Compound; Space group; System; Method; Result
Au1 Pd4 Sc1; F-43m, #216; -; PBEsol; "G_VRH 68.04 GPa; Hill-averaged Young's modulus 179.9 GPa; elastic tensor component C11 242.4 GPa; elastic tensor component C12 131.9 GPa; elastic tensor component C44 78.18 GPa; Poisson's ratio from the Hill-averaged bulk and shear moduli 0.322"
In2 O5 Zn2; P-3m1, #164; on the lattice of Sc2Zn2O5; HSE06; computed lowest direct band-gap energy E_dir 2.579 eV
Cu3NbSe3Te; R3m; -; r2SCAN; "hole effective mass (harmonic mean over directions) 0.542 m0; median ħω of optical transitions 4.093 eV"
O8 Si2 Sn1 Zr1; I-4, #82; +3% biaxial strain in the (001) plane; LDA; computed bandgap 2.6 eV